Simulation summary

According to DFT-HSE06, Hᵢ–Ge_Si in c-Si (charge 0, spin 1/2, about C3v symmetry, nucleus: Si with 4 Si at 2.33 to 2.36 Å, 3.52 Å from the atom with the most spin, mean of 3 alike) (remark: this charge is never the stable one; probably depends on the cell's size; rough, as it's sensitive to the k-mesh; the isotropic part lacks core polarization) has a ²⁹Si HFC Axx (principal value of smallest magnitude) of -8.42 MHz, a ²⁹Si principal hyperfine coupling constant (intermediate in magnitude) of -9.84 MHz and a silicon-29 hyperfine interaction along the principal axis of strongest coupling of -10.7 MHz.
According to DFT-HSE06, P on N's site in beta-Si3N4 in P63/m (charge -1, spin 1/2, on the N site with 3 Si at a mean 1.74 Å, about C1 symmetry, nucleus: Si with 4 N at 1.73 to 1.75 Å, 3.16 Å from the atom with the most spin) (remark: this charge is never the stable one; the isotropic part lacks core polarization) has a ²⁹Si HFC Axx (principal value of smallest magnitude) of -78.7 MHz, a ²⁹Si principal hyperfine coupling constant (intermediate in magnitude) of -79.0 MHz and a silicon-29 hyperfine interaction along the principal axis of strongest coupling of -89.9 MHz.
At the DFT-HSE06 level, V_O–Ge_Si in alpha-quartz SiO₂ (charge +1, spin 1/2, about C1 symmetry, nucleus: Si with 4 O at 1.61 to 1.62 Å, 3.11 Å from the atom with the most spin) (remark: this charge is never the stable one; the isotropic part lacks core polarization) shows a ²⁹Si HFC Axx (principal value of smallest magnitude) of -25.9 MHz, a ²⁹Si principal hyperfine coupling constant (intermediate in magnitude) of -25.9 MHz and a silicon-29 hyperfine interaction along the principal axis of strongest coupling of -32.9 MHz.
At the DFT-HSE06 level, interstitial H next to interstitial H in 4H-SiC in P63mc (4H polytype, charge -1, spin 1/2, about C1 symmetry, nucleus: Si with 4 C at 1.88 to 1.89 Å, 3.95 Å from the atom with the most spin) (remark: this charge is never the stable one; the isotropic part lacks core polarization) shows a ²⁹Si HFC Axx (principal value of smallest magnitude) of -23.1 MHz, a ²⁹Si principal hyperfine coupling constant (intermediate in magnitude) of -23.4 MHz and a silicon-29 hyperfine interaction along the principal axis of strongest coupling of -33.9 MHz.